- beta-Si₃N₄, complex of a hydrogen interstitial defect and a nitrogen-site vacancy, charge -3, spin 1/2, on the N site with 3 Si at a mean 1.74 Å, about Cs symmetry, nucleus: Si with 4 N at 1.69 to 1.77 Å, 3.41 Å from the atom with the most spin: DD-PBE0 on HSE06 geometries net spin on the atom (in its Voronoi cell) 0.014 electrons
- wurtzite AlN with Be on 16.7% of the cation sites and Zr on 16.7% of the cation sites, stress-free, one quasi-random Al32Be8Zr8N48 cell: r2SCAN+rVV10 mean Born effective charge of Al (perpendicular to c) 2.62 e, mean Born effective charge of Al (along c) 2.78 e, mean Born effective charge of Be (perpendicular to c) 1.85 e, mean Born effective charge of Be (along c) 1.89 e, mean Born effective charge of Zr (perpendicular to c) 3.87 e, mean Born effective charge of Zr (along c) 4.43 e
- amorphous HfO2 with 6.7 OH per nm², tetrakis(dimethylamido)hafnium adsorbed on a full inhibitor layer of butylphosphonic acid (bound by BuPO3H2 + OH* → PC4H10O3* + H2O; 3.3 per nm²), 1.19 nm² cell, gas at 10 Pa: transition-state theory on HSE06-D3(BJ)//r2SCAN+rVV10 (remark: not checked against measurements; one patch of a glass that a learned potential made; with estimated vibrations) log10 of the equilibrium fractional coverage by the intact molecule, ignoring reactions (250 °C) -8.4
- gaseous Ru(cymene)(tmm), cymene: p-cymene, tmm: trimethylenemethane: PBE0-D3(BJ) dipole moment 2.50 D, HOMO energy -5.63 eV, calculated HOMO-LUMO gap 5.38 eV, zero-point energy 793.9 kJ/mol, standard entropy at 298 K 516 J/(mol K)
- gaseous GaMe3(C2H4)⁻, doublet, anion of: (ethylene)trimethylgallium: ωB97X-D3(BJ) shortest Ga-C distance (center to ligand) 2.030 Å, longest Ga-C distance (center to ligand) 2.946 Å, C-Ga-C angle 111 degrees, smallest C-Ga-C2H4 angle 100 degrees, largest C-Ga-C2H4 angle 123 degrees
- Mo(110) (clean surface), ordered monolayer of the thiol C10H5F17S (R-SH → RS* + ½ H2, R = 1H,1H,2H,2H-perfluorodecyl), Γ = 2.38 molecules nm⁻², 1/cell: r2SCAN+rVV10 on rev-vdW-DF2 geometries (remark: not checked against measurements) reaction energy per molecule (from the uncoated surface and the gas, negative if favourable) -3.48 eV, work function of the uncoated surface 4.76 eV
- Al_In near the a-Al₂O₃/a-In₃GaZn₂O₈ interface, at a depth of 0.1 Å in amorphous Al₂O₃ from interface 1: HISS (remark: one site in one model; the same calculation in HSE06 missed its lab check) transition level above valence band of amorphous In3GaZn2O8 (+2/0) 1.51 eV
- aqueous cleavage of the Si-H bond of Si-H on the dimer of a nine-atom cage cut from Si(100) and capped with H (a cluster model of silicon) by water, neat H₂O, associative path, 3 added explicit H₂O: r2SCAN-D4/SMD//B3LYP-D4 (remark: this method missed its lab check; the change with temperature is unreliable) log10 of the Eyring rate per bond in s⁻¹ (80 °C, in pure water) -5.6, log10 of the Eyring rate per bond in s⁻¹ (160 °C, in pure water) -3.8
- (11-23) twin boundary in corundum Al2O3: r2SCAN meta-GGA (remark: from thin grains and few k-points, so it can be tenths of an eV off; the two grains' band edges are offset, which narrows the gap) highest occupied level relative to the bulk valence band maximum 0.81 eV, lowest empty level relative to the bulk conduction band minimum -0.18 eV
- initially clean Al(111) after adsorption of 7.3 S atoms per nm², 0.83 nm² surface cell: r2SCAN+rVV10 (remark: a rebuilt layer, which a real surface needn't reach) mean Bader charge (added S bonded to 3 Al) -1.61 e, mean S-Al bond length (added S bonded to 3 Al) 2.324 Å
- amorphous gallium-zinc oxide (1:5 Ga:Zn), Ga atom (neighbours O at 1.83, 1.83 and 1.87 Å; H at 1.61 Å; nearest metal Zn at 2.89 Å; 1.61 Å from the defect) at interstitial H (charge -1; as H on metal; nearest metals Ga at 1.6 Å, Zn at 2.0 Å, Zn at 2.8 Å, Zn at 2.9 Å and Zn at 3.1 Å): r2SCAN ΔSCF (remark: not checked against measurements; a learned potential made the glass; usually not the lowest form at this charge; includes a lasting rearrangement of the glass; without the cell's charged background, about 0.2 eV higher per unit of positive charge) core-level Ga 2p binding-energy shift (relative to its element's mean in the defect-free film) -0.29 eV
- Si–Si bond rupture on H₂O attack in aqueous medium (silicon represented by the cluster Si(OH)₃–SiH₂OH), neat H₂O, associative path, 3 added explicit H₂O: ωB97M-V/C-PCM//B3LYP-D4 (remark: this method missed its lab check; in ωB97M-V/SMD it lies below a neighboring minimum, so is no barrier from that side) Gibbs energy of the first transition state relative to the separated reactants (Si-O forms and 2 H transfers, 25 °C) 92.8 kJ/mol, Gibbs energy of the second transition state relative to the separated reactants (H transfer, 25 °C) 90.7 kJ/mol
- [Ba(H₂PO₄)(H₂O)₈]⁺ dissolved in water, tricapped trigonal prismatic, singlet, ligand bound by 1 phosphoryl O, protonated at phosphoryl O ×2; ligand, in any protonation state: phosphate: B3LYP-D4/C-PCM with no outer waters highest harmonic wavenumber 3847 cm-1
- amorphous InGaZnO4, O atom (neighbours Ga at 1.85 Å (which has 4 O), In at 2.19 Å (6 O), In at 2.23 Å (6 O), In at 2.63 Å (6 O); 3.93 Å from the defect) at an O vacancy (charge +2; the missing O was bonded to 2 Ga and 1 Zn; nearest metals Ga at 2.3 Å, Zn at 2.4 Å, Ga at 2.4 Å, Ga at 3.1 Å and In at 3.5 Å), 1 eV broadening, energy scale calibrated to ZnO's measured peak: r2SCAN with a full core hole (remark: such values missed their lab check; a learned potential made the glass) onset of the O K-edge absorption (where the cross-section reaches 0.25 Mb) 531.97 eV, centroid of the O K-edge absorption (over 528 to 548 eV) 538.29 eV, peak energy of the O K-edge absorption (1st of 5 peaks) 533.6 eV, peak energy of the O K-edge absorption (2nd of 5 peaks) 536.2 eV, peak energy of the O K-edge absorption (3rd of 5 peaks) 537.9 eV, peak energy of the O K-edge absorption (4th of 5 peaks) 541.4 eV
- gas-phase ion-pair formation e⁻ + SiH(OMe) → Si(OMe)⁺ + H⁻ + e⁻: B2GP-PLYP-D3(BJ)//ωB97X-D3(BJ) (remark: not checked against measurements) thermochemical threshold energy at 0 K 8.72 eV
- amorphous In-Ga-Zn oxide (In:Ga:Zn = 3:2:1), Ga atom (bonded to 4 O; 3.93 Å from the defect) at an O vacancy holding one H (charge -1; as H on metal; the missing O was bonded to 2 In and 2 Ga; nearest metals Ga at 2.0 Å, In at 2.1 Å, In at 2.2 Å, Ga at 2.2 Å and In at 3.5 Å): r2SCAN meta-GGA (remark: not checked against measurements; a learned potential made the glass; metals trap two of the electrons, and in HSE06 such forms are almost never as stable as charge +1; without the cell's charged background, about 0.2 eV higher per unit of positive charge; with the core hole its sign may differ) initial-state Ga 1s binding-energy shift (relative to its element's mean in the defect-free film) -0.30 eV, initial-state Ga 1s binding-energy shift (relative to the same atom without the defect) -0.13 eV
- Mo adatom on Ru(10-10): transition-state theory on r2SCAN+rVV10 with PBEsol's prefactor (remark: this method missed its lab check on barriers; the slab's magnetism may be an artefact) rate per path of hopping in the easiest direction (25 °C) 75000 s⁻¹, rate per path of hopping in the easiest direction (100 °C) 2.6e+06 s⁻¹, rate per path of hopping in the easiest direction (250 °C) 1.5e+08 s⁻¹, rate per path of hopping in the easiest direction (400 °C) 1.4e+09 s⁻¹
- a shorted capacitor of wurtzite GaN (0001) between Al(111) electrodes, 8 cation planes thick, fcc Al strained to fit the film, single domain, at the interface that the polarization points toward: r2SCAN+rVV10 (remark: not checked against measurements; an electrode reconstructed; an interface reacted) areal density of contacts from the film's Ga to the electrode's Al 11.4 per nm², shortest length of contacts from the film's Ga to the electrode's Al 2.65 Å, mean length of contacts from the film's Ga to the electrode's Al 2.68 Å
- rupture of the Si–N linkage of Si(NHSiH₃)₂F–NHSiH₃ (a molecular model of silicon nitride) by H₃PO₄ and H₃O⁺ acting together in water, with 3 extra water molecules treated explicitly, 1 mol L⁻¹ preassembled etchant, via an associative pathway: ωB97M-V/SMD//B3LYP-D4 (remark: this method missed its lab check) Gibbs energy of the reactant complex relative to the separated reactants (25 °C) 11.3 kJ/mol, Gibbs energy of the first transition state relative to the separated reactants (Si-O forms, 25 °C) 20.7 kJ/mol, Gibbs energy of the intermediate relative to the separated reactants (adduct, 25 °C) -9.8 kJ/mol, Gibbs energy of the second transition state relative to the separated reactants (Si-N breaks, 25 °C) 3.4 kJ/mol, Gibbs energy of the product complex relative to the separated reactants (25 °C) -38.6 kJ/mol
- perovskite-type SrTiO₃ in which magnesium replaces 1 of the strontium atoms in 4 formula units, stress-free, space group Pm, pseudocubic axes a ≤ b ≤ c, single domain at 0 K and fixed strain: DFT (PBEsol) (remark: the same calculation in r2SCAN+rVV10 missed its lab check; the cell is polar, so this may be a frozen ferroelectric's response; omits the quantum motion that keeps real SrTiO3 non-polar) permittivity between fields of ±1 MV/cm (along b) 95.4, polarization induced by 1 MV/cm (along b) 8.36 μC/cm², energy density stored at 1 MV/cm (along b) 3.85 J/cm³
- gaseous HfHCl3: PBE0-D3(BJ) dipole moment 0.23 D, HOMO energy -9.23 eV, calculated HOMO-LUMO gap 7.09 eV, zero-point energy 25.6 kJ/mol, standard entropy at 298 K 350 J/(mol K), harmonic wavenumber of the strongest infrared band 1800 cm-1
- theta-CuAl₂, tin substituting for copper: DFT (PBEsol) (remark: not checked against measurements) relaxation volume 19.3 Å³, slope of the formation energy with tensile biaxial strain in the (001) plane -114 meV/%, slope of the formation energy with tensile strain under uniaxial stress along [100] -37 meV/%
- S substituting for Co at the coincidence interface of B20 CoSi(001) with Ru(0001), one solute atom per 0.96 nm², matched at 5:15 surface cells, rotated by 11.6°, Ru strained by 2.5% and -1.4%: RPBE (remark: not checked against measurements; an idealized interface, with no sites tried inside the Ru; the interface was relaxed in a higher electronic state; the solute relaxes over 1 Å off that site) segregation energy from a substitutional site in bulk CoSi (negative if bound) (most stable site) -3.32 eV
- carbon-doped oxide (SiCOH) with two CH3 for every three Si (amorphous Si₂₇C₁₈O₄₅H₅₄ model), reaction Si-O + HBr → Si-Br + H-O of one molecule with one Si-O bond, attack at the Si of one SiO3C1 unit, 1.65 Å bond picked for low saddle-point energy, leaving O shared by 2 Si with a bridging angle of 127°: PBE0-D3(BJ) on r2SCAN+rVV10 geometries (remark: barely checked against measurements; the glass is a bond-switching model; probably about 0.2 eV too low, to judge by coupled cluster on molecules) transition-state energy (relative to the free gas and the empty glass) 0.70 eV, activation barrier (from the molecule's lowest state beside the bond) 0.84 eV
- 4H-SiC (P6₃mc, No. 186), manganese substituting for silicon, 4H polytype, charge +1, spin 1, on the hexagonal site of Si, about C3v symmetry, nucleus: C with 3 Si at 1.90 Å and 1 Mn at 1.92 Å, 1.92 Å from the atom with the most spin, mean of 4 alike: r2SCAN on HSE06 geometries (remark: may be spin-contaminated; in a test radical the isotropic part was over 25% off the all-electron value) isotropic ¹³C hyperfine coupling a -19.8 MHz, axial ¹³C hyperfine coupling b (A∥ = a + 2b) -3.14 MHz
- elementary step CH₃CH₂I* + * → CH₃CHI* + H* on Cu(111): RPBE//rev-vdW-DF2 (remark: the reactant is unbound in this method, so this means little) activation barrier from the adsorbed reactant 1.81 eV
- GaN, iridium interstitial defect, charge state +1: r2SCAN meta-GGA Bader charge of N (mean over 2 atoms 3.0 Å from the defect's centre) -1.60 e, Bader charge of N (mean over 3 atoms 3.4 Å from the defect's centre) -1.60 e, Bader charge of Ga (one atom 3.4 Å from the defect's centre) 1.62 e, Bader charge of N (mean over 2 atoms 3.6 Å from the defect's centre) -1.58 e
- InF3(01-12), reaction In(hfac)* + 2 F* → In vacancy + InF2(hfac)(g) at a top In atom (originally bonded to 6 F), 1.17 nm² cell: rev-vdW-DF2//r2SCAN+rVV10 (remark: not checked against measurements) desorption energy of the etch product 3.83 eV
- H2 adsorbed on bare Si0.5Ge0.5(100), with buckled dimers (p(2×2)), coverage 0.82 per nm², intact: r2SCAN+rVV10 (remark: one random arrangement of the alloy) deformation energy of the surface 0.00 eV, deformation energy of the adsorbate 0.00 eV, interaction energy of the deformed adsorbate and surface -0.06 eV, nonlocal dispersion term of the adsorption energy -0.04 eV, zero-point energy change on adsorption 0.04 eV, highest harmonic wavenumber of the adsorbate 4358 cm-1
- adsorbed TiF on Al-terminated Al₃Ti(110): optB88-vdW//rev-vdW-DF2 (remark: the same calculation in rev-vdW-DF2 missed its lab check) formation energy (against Ti(s), HF(g) and H2(g)) -1.63 eV
- gas-phase electron–TaHCl₂ collision process yielding the TaHCl⁺ fragment ion, a neutral Cl atom and 2 free electrons: CCSD(T)//ωB97X-D3(BJ) (remark: not checked against measurements) thermochemical threshold energy at 0 K 12.75 eV
- the hcp Ru(0001) / B20 PtAl(001) junction, listed from the bottom up, matched at 15:4 surface cells, strained by up to 1%, each crystal's close-packed rows turned from the last one's by 7°: RPBE (remark: the same calculation in r2SCAN missed its lab check; an idealized interface) work of adhesion (between the lower Ru and the upper PtAl) 2.39 J/m²